Computed values

Calculations on an H atom (neighbours Ga at 1.60 Å (which has 3 O), In at 2.17 Å (4 O); nearest O at 2.74 and 2.76 Å) at an O vacancy holding two H (charge +2; as one H on metal and a hydroxyl; the missing O was bonded to 1 In, 1 Ga and 1 Zn; nearest metals Ga at 1.7 Å, In at 2.3 Å, Zn at 2.4 Å, In at 3.3 Å and Zn at 3.4 Å) in non-crystalline In–Ga–Zn oxide with [In]:[Ga]:[Zn] = 2:1:2 with DFT-r2SCAN (remark: such values missed their lab check, which had only other elements; a learned potential made the glass) yield a quadrupole coupling C_Q of ²H of 0.075 MHz and a field-gradient asymmetry η of 0.12.
With rev-vdW-DF2, we obtain for a cluster of 4 niobium atoms on hydroxylated monoclinic HfO₂(1̄11) with terminal and bridging OH densities of 2.3 and 2.3 per nm² (prior to any reaction with the substrate) (remark: the same calculation in r2SCAN+rVV10 missed its lab check; rests on an intact structure that is metastable against reacting with the surface) an energy of the heaped or upright form less the flat-lying form of 0.54 eV.
With DD-PBE0 on HSE06 geometries, we obtain for In on Sn's site next to In on Sn's site in rutile SnO2 in P42/mnm (charge -1, spin 1/2, about Cs symmetry, nucleus: Sn with 6 O at 2.04 to 2.07 Å, 4.89 Å from the atom with the most spin, mean of 2 alike) (remark: the isotropic part lacks core polarization) an isotropic ¹¹⁹Sn hyperfine coupling a of 11.2 MHz and an axial ¹¹⁹Sn hyperfine coupling b (A∥ = a + 2b) of -0.69 MHz.
With r2SCAN + T-matrix, we obtain for Pd on Ge's site in diamond-cubic Ge in Fd-3m (neutral) (remark: not checked against measurements; the change in the bonds probably reaches beyond the atoms calculated; rough, as its electronic state depends on the k-points; rough, as an atom is too loosely held to be harmonic; rough, as its distortion may be an artifact of one k-point) a lowest resonant phonon-scattering frequency (sharp or broad, from the scattering phase shifts) of 0.70 THz.
With DFT-r2SCAN, we obtain for an As vacancy with added H near the Al₂O₃/In-terminated InAs(001) interface (depth 2.0 Å in InAs from interface 1, upper cation-terminated InAs(001)/Al₂O₃ interface) (remark: one site in one model; a nearby site is lower; a lower state of another sort isn't counted; includes a wider rearrangement of the stack; the defect moves or rebonds away from this site; its depth differs with its charge; not checked against measurements) a passivation reaction energy (negative if exothermic) exchanging atoms with H2 molecules (Fermi level at mid-gap of InAs) of 0.56 eV.
Calculations on an O atom (bonded to 2 Si at 1.59 to 1.66 Å with an angle of 166°; 2.2 Å from the defect's centre; 4.0 Å into the amorphous SiO2 from the electrode's outer plane) at an O vacancy (2.0 Å into the amorphous SiO2 from the electrode's outer plane) in a stack of amorphous HfO2 and amorphous SiO2 between TiN(001) electrodes with 1.7 more O per nm² with PBEsol ΔSCF on r2SCAN geometries (remark: atoms' shifts narrowly missed their lab check; one small model of the interface; the stack has a lower, rebuilt form) yield a core-level O 1s binding-energy shift (relative to the same atom without the defect) of -0.88 eV, an initial-state part of the O 1s shift (relative to the same atom without the defect) of -0.50 eV and a final-state (screening) part of the O 1s shift (relative to the same atom without the defect) of -0.38 eV.
Calculations on the C-Be pair (C_N–Be_B) in c-boron nitride (C3v-symmetric defect, net charge -1) with RPBE at r2SCAN's lattice yield a mean distance from C to 3 B neighbours (for the defect's C) of 1.542 Å and a mean distance from Be to 3 N neighbours (for the defect's Be) of 1.625 Å.
With RPBE at r2SCAN's lattice, we obtain for the Si-N pair (Si_Hf–N_O) in hafnium zirconate in Pc, #7 (polar orthorhombic phase, Hf and Zr in alternate (001) planes, charge -1, at a 4-fold site of O, C1 symmetry, local vibrational mode: the 2nd highest of 3) (remark: its lab check passed, but had no case like this) a harmonic wavenumber of 881 cm-1.
With optB86b-vdW on r2SCAN geometries, we obtain for vacancy-mediated Ru self-diffusion in cubic ruthenium monosilicide in Pm3̄m, #221 (host-atom diffusion) (remark: not checked against measurements; sensitive to the numerical settings; activation energies built on it missed their lab check) a migration barrier (in all three dimensions) of 3.75 eV.
Calculations on Mo(OH)Cl₄(ads) → MoCl₄(ads) + OH(ads) on Mo₅Si₃(110) with Si termination with r2SCAN+rVV10//rev-vdW-DF2 (remark: the same calculation in rev-vdW-DF2 missed its lab check) yield an activation barrier from the adsorbed reactant of 0.31 eV.
Calculations on a Ga atom (bonded to 5 O at 1.82 to 2.15 Å) in non-crystalline In-Ga oxide of metal composition In:Ga = 1:5 (undefected host, quenched structure no. 4) with LAK on r2SCAN geometries (remark: such values missed their lab check; a learned potential made the glass) yield a quadrupole coupling C_Q of ⁷¹Ga of -25.6 MHz.
With B2GP-PLYP-D3(BJ)//ωB97X-D3(BJ), we obtain for gaseous Rh(hfac) (name: (hexafluoroacetylacetonato)rhodium) (remark: not checked against measurements; a ground state's spin is unsure; this method's vertical and adiabatic electronic energies are in an impossible order, so at least one is poor) an adiabatic electron affinity of 1.41 eV.
Calculations on the band of the Si-H stretch of SiH bonded to three Ru (one mode per cell) at the reacting site before the step SiH3* → SiH2* + H* (earlier: SiH4 dissociates at its bond to H) on clean Ru(0001) (1.0 nm² surface cell) with rev-vdW-DF2 (remark: not checked against measurements; other bonds also changed, which the equation doesn't show) yield an infrared intensity (per cell, field normal to the surface) of 29 km/mol.
Calculations on a Si vacancy defect near the (001) Si/Al₂O₃ interface (Si region, 4.6 Å from its upper (001) boundary with Al₂O₃ (interface no. 1), 4 Si in the site's first coordination shell) with TASK (remark: one site in one model; shallow levels aren't counted; the defect moves or rebonds away from this site; a nearby site is lower; a lower state of another sort isn't counted; includes a wider rearrangement of the stack) yield a stable charge with the Fermi level at the VBM of Si of 0.00 e and a stable charge with the Fermi level at the CBM of Si of -2 e.
With PBEsol with a finer k-mesh on r2SCAN+rVV10 geometries, we obtain for a shorted Zn₀.₆₇Mg₀.₃₃O thin-film capacitor (wurtzite structure, (0001) orientation) with WN(0001) electrodes terminated by nitrogen (8 cation layers thick, ordered alloy with zigzag minority-cation chains, NiAs-type WN strained to match the film, abrupt interfaces, single domain) (remark: the same calculation in r2SCAN+rVV10 missed its lab check; an electrode reconstructed; carriers spilled into the film in r2SCAN+rVV10, so barriers and fields reflect a pinned band edge, not the interface; includes any change in the interface's bonding) a change in the electron barrier on polarization switching (pointing away from the electrode minus toward it) of 0.59 eV.
Calculations on a N interstitial in 3C-carborundum in F4̄3m, #216 (RTA at 300 K, q = +1, S = 2/2, n_def = 1×10²⁰ cm⁻³, without phonon–carrier scattering) with HSE06 (partly with r2SCAN force constants) + T-matrix and Boltzmann transport (remark: the same calculation in r2SCAN missed its lab check on dopants that give free carriers; the defect's scattering is probably a little low; leaves out scattering by the defect's spin or reorientation; may not be converged in the phonon mesh; from a small supercell, whose images affect the defect strongly) yield a phonon frequency (below which 50% of the heat is carried) of 3.0 THz and a phonon mean free path (below which 50% of the heat is carried) of 1100 nm.
Calculations on one impact of a neutral 25 eV He atom on rearranged amorphous Si₃N₄ with F and NH (normal incidence, aimed 0.1 Å from the highest Si atom, on a line passing 0.69 Å from an F 0.6 Å above the top and 0.10 Å from an Si 0.8 Å below the top, slab at 0 K) with r2SCAN molecular dynamics (remark: one trajectory, not a mean; a learned potential made the glass) yield a greatest recoil energy of any of the slab's N atoms of 1.06 eV, a greatest recoil energy of any of the slab's F atoms of 5.81 eV and a greatest recoil energy of any of the slab's H atoms of 0.88 eV.
Calculations on an O atom (of a hydroxyl; neighbours Ga at 1.96 Å (which has 5 O), Ga at 2.09 Å (5 O), In at 2.19 Å (6 O); H at 0.989 Å; 0.99 Å from the defect) at interstitial H (charge +1; as a hydroxyl; nearest metals Ga at 2.6 Å, Ga at 2.6 Å, In at 2.7 Å, Zn at 2.8 Å and Ga at 2.8 Å) in non-crystalline In–Ga–Zn oxide with [In]:[Ga]:[Zn] = 2:3:1 with LAK on r2SCAN geometries (remark: such values missed their lab check; a learned potential made the glass; includes a lasting rearrangement of the glass) yield a quadrupole coupling C_Q of ¹⁷O of -4.94 MHz and a field-gradient asymmetry η of 0.39.
With PBEsol on r2SCAN geometries, we obtain for Fe substituting for Rh in orthorhombic rhodium monosilicide in Pnma, #62 (Δμi ≤ 0 and vacancy E_f ≥ 0 as the only bounds on the rich limits, no limits from other compounds) (remark: not checked against measurements) a solution energy (Rh-rich, Fe from bulk Fe) of 1.17 eV and a solution energy (Si-rich, Fe from bulk Fe) of -0.60 eV.
Calculations on Ir diffusion via vacancies in tetragonal niobium trialuminide in I4/mmm, #139 (substituting for Al, as a complex with a vacant Al site) with DFT-r2SCAN yield a Bader charge of Ir (at the transition state) of -2.41 e, a magnetic moment of Ir (at the transition state) of 0 μB, a relaxation volume (at the transition state) of -4.1 Å³, a shortest Ir-Al distance (at the transition state) of 2.56 Å and a shortest Ir-Nb distance (at the transition state) of 2.66 Å.
With PBEsol on rescaled r2SCAN geometries, we obtain for P diffusing interstitially in orthorhombic titanium disilicide in Cmcm, #63 (stable configuration: substitutional P on the Si sublattice plus the ejected Si atom) (remark: not checked against measurements; the lowest interstitial has a host atom off its site, which may take a high barrier to reach; in the undisturbed crystal it would dissolve less, bind to vacancies more strongly and perhaps move faster; a lower path may have been missed; reaching this path from the most stable site may cost more) a migration barrier for diffusion in three dimensions (without zero-point energy) of 1.38 eV and a migration barrier for diffusion in three dimensions (with zero-point energy from r2SCAN) of 1.38 eV.
With HSE06 ΔSCF on r2SCAN+rVV10 geometries, we obtain for an I atom (bonded to Zr of the surface) of intact adsorbed SiH2I2 on clean m-ZrO₂(1̄11) (coverage = 0.75/nm2) (remark: its lab check passed, but had no case like this; partly dissociated, with a bond stretched by over 18%; at best metastable, as a reacted form is lower) a core-level I 3d5/2 binding energy (from the vacuum level of the adsorbate-free surface, calibrated to one measured line) of 624.20 eV.
With RPBE on r2SCAN geometries, we obtain for Mo diffusion via vacancies in tetragonal iridium dioxide in P4₂/mnm, #136 (Ir-substitutional, in a pair with V_Ir, rich limits at Δμi = 0 or zero vacancy formation energy, whichever is reached first, without other compounds) (remark: the same calculation in r2SCAN missed its lab check; a lower path may be missing; diffusion in real samples may be far faster) an activation energy of diffusion with equilibrium vacancies (Ir-rich) of 5.50 eV and an activation energy of diffusion with equilibrium vacancies (O-rich) of 3.68 eV.
Calculations on Mg substituting for Cu at the Σ5 (310)[001] symmetric tilt grain boundary in θ-CuAl2 (2.2 solutes per nm² of boundary) with PBEsol + Landauer transport (remark: the same calculation in r2SCAN missed its lab check on pure metals' clean boundaries; may include another fault beside the boundary; may not be converged) yield a specific resistance added to the clean boundary's of 0.084 fΩ m², a specific resistance of 0.531 fΩ m², a mean electron reflection probability of 33.7 % and a Landauer conductance per area of 0.6341 ×10¹⁵ S/m².